Computed values

Crystal; Symmetry; Functional; Remark; Calculated band gap [eV]; expt.
magnesium vanadium iodide (Mg2VI6); C2/m; r2SCAN+U+rVV10; -; 2.84; -
Fe2Mo3O12; Pbcn; r2SCAN+U; -; 2.95; -
Ca2PCl; R-3m; r2SCAN; -; 1.82; -
BeCdSn2P4; I-4; TASK; -; 1.52; -
barium tin sulfide (BaSnS2); P21/c; HSE06; -; 2.38; band gap = 2.4 eV (monoclinic)
barium chromium oxide (Ba2CrO5); C2/m; r2SCAN0; -; 3.58; -
Sr-Rh compound Sr5Rh2; C2/c; r2SCAN; -; 0.00; -
Zn2Sn2AsP3; C2; DD-r2SCANH with spin-orbit coupling; -; 1.39; -
CsSmO2; P63/mmc; HSE06; 4f levels left out; 4.23; -
CdGaON; Pca21; DD-RSH-CAM with spin-orbit coupling; -; 2.07; -
magnesium zinc oxide (Mg3ZnO4); Pm-3m; DD-r2SCANH with spin-orbit coupling; -; 5.86; -
lanthanum titanium niobium oxide (LaTiNbO6); P312; r2SCAN; -; 3.85; -
SrPbO2; P21/c; HSE06; -; 2.96; -
lead hafnium titanium oxide (Pb4Hf3TiO12); Pm; HSE06; -; 3.93; -
Mg2CdS3; Fdd2; HSE06; -; 3.61; -
scheelite zirconium germanate; -; DD-r2SCANH with spin-orbit coupling; -; 6.68; -